First-principles data

With LDA on r²SCAN+rVV10 geometries, we obtain for (001)-oriented polar orthorhombic ZrO2 (space group Pca2_1) between short-circuited (110)-oriented tungsten electrodes (8 cation planes thick, bcc W strained to fit the film, abrupt single-domain model, polarization counted from cubic fluorite, with 1/2 O removed for each outermost cation at its top interface, polarized toward the top interface) (remark: not checked against measurements; includes any change in the interface's reconstruction) an uncorrected reaction energy for oxygen loss from the stoichiometric interface, referred to O2 at 0 K of 4.89 eV per O removed. With transition-state theory with Eckart tunneling on PBE0-D3(BJ)//ωB97X-D3(BJ), we obtain for the gas-phase protolysis NiCp2 + HBr → NiCpBr + CpH (remark: the same calculation in ωB97M-V missed its lab check on rates; part of the path wasn't followed, so the barrier may be higher) a log10(k_∞/cm³ molecule⁻¹ s⁻¹) at 100 °C of -19.7, a log10(k_∞/cm³ molecule⁻¹ s⁻¹) at 200 °C of -18.2, a log10(k_∞/cm³ molecule⁻¹ s⁻¹) at 300 °C of -17.2 and a log10(k_∞/cm³ molecule⁻¹ s⁻¹) at 400 °C of -16.5. With RPBE//r²SCAN+rVV10, we obtain for the etch step *GaCl + HF(g) → *GaCl-F + H (on 1 N) (HF splitting its H-F bond) on GaN(0001), with three Cl for every four top Ga atoms (at a site where one Ga atom starts bonded to N at 1.94, N at 1.95, N at 1.97, Cl at 2.17 Å, 1.05 nm² cell) (remark: not checked against measurements; the polar slab has an unscreened field) an E_ads before reaction (negative = bound) of 0.24 eV and a reaction energy relative to the separated reactants of 1.18 eV. Calculations on gaseous Hf(OMe)4(NHMe2) (name: (dimethylamine)tetramethoxohafnium) with binary-encounter-Bethe (BEB) theory on G0W0 levels//ωB97X-D3(BJ) (remark: not checked against measurements) yield a maximum total EI cross section of 33.9 Å² and an electron impact energy at maximum σ_ion of 79 eV. With r²SCAN with half a core hole, we obtain for an O atom (neighbours Zn at 1.89 Å (which has 4 O), In at 2.03 Å (5 O), In at 2.12 Å (5 O)) in amorphous oxide with a metal composition of In:Ga:Zn = 3:1:1 (defect-free quenched configuration #5, spectral broadening 1 eV, measured ZnO peak used as the energy calibration standard) (remark: not checked against measurements; a learned potential made the glass) an O K-edge absorption intensity at the top of peak 1 of 4 (as a cross section) of 0.60 Mb, an O K-edge XAS intensity at the top of peak 2 of 4 (as a cross section) of 0.93 Mb, an O K-edge XANES peak cross-section (peak 3 of 4) of 1.06 Mb and an O K-edge absorption cross section at the 4th of 4 peaks of 0.76 Mb. Calculations on an ordered monolayer of the aminosilane C10H17NSi (O-H* + R-SiMe2(NMe2) → O-SiMe2R* + HNMe2, R = phenyl) on Si(111), with one OH on each top Si atom with BEEF-vdW on rev-vdW-DF2 geometries (remark: this kind of calculation missed its lab check; at one density or more, includes a rearrangement of the surface) yield a surface density that minimises the energy per adsorbed molecule (2.23, 2.61 and 3.13 compared) of 2.23 molecules/nm². Calculations on the [WOCl2(OH)2(H2O)]⁻/[WCl2(OH)4]²⁻ redox couple in water with PBE0-D3(BJ)/SMD//B3LYP-D4 with 12 explicit outer waters (remark: the method's mean absolute error on like measurements is 0.19 V) yield an E° vs SHE of -0.84 V. Calculations on a surface Rh atom (bonded to 9 Rh, and to C of the adsorbate; level with the adsorbate-free surface's top heavy atom; one of 3 alike) beside intact adsorbed CH3 on adsorbate-free Rh (111) facet (1.01 nm⁻² coverage) with PBEsol ΔSCF on r²SCAN+rVV10 geometries yield a Rh 3d5/2 binding energy (referenced to the Fermi level, calibrated to one measured line) of 306.94 eV and a Rh 3d5/2 core-level shift with respect to the substrate line of -0.27 eV. With rev-vdW-DF2, we obtain for an ordered monolayer of the silanetriol C10H7F17O3Si (O-H* + R-Si(OH)3 → O-Si(OH)2R* + H2O, R = 1H,1H,2H,2H-perfluorodecyl) on hydroxylated monoclinic HfO2(001) with 7.6 bridging OH per nm² (2-molecule cell, 2.53 molecules/nm²) (remark: this kind of calculation missed its lab check; such changes were mostly too negative; the silanes aren't cross-linked) a change in work function after coating, taken as the vacuum-level step with band bending neglected of 0.41 eV. Calculations on an N atom (bonded to C and W) of intact adsorbed W(NtBu)2(NMe2)2 on bare Pnma-NiSi(010) (shortest cell edge along b) (0.44 nm⁻² coverage) with PBEsol ΔSCF on r²SCAN+rVV10 geometries (remark: its lab check passed, but had no case like this; the thin slab distorts; the surface is metastable, as it has a lower form; partly dissociated, with a bond stretched by over 18%) yield a N 1s binding energy (referenced to the Fermi level, calibrated to one measured line) of 397.57 eV. Calculations on the gas-phase protolysis VOCl3 + HCOOH → VO(HCOO)Cl2 + HCl with CCSD(T)//ωB97X-D3(BJ) (remark: the same calculation in ωB97M-V missed its lab check on transition metals' reaction enthalpies) yield an enthalpy of reaction at 298 K of 17.2 kJ mol⁻¹. With r²SCAN+rVV10 with HSE06 band edges, we obtain for Si replacing S (SiS) in Ge4Se3S (space group #2) (chemically ordered alloy) (remark: a charge may not be stable) a (0/2+) level relative to the valence band maximum of 0.20 eV and a (0/2+) level's depth below the conduction band minimum of 1.25 eV.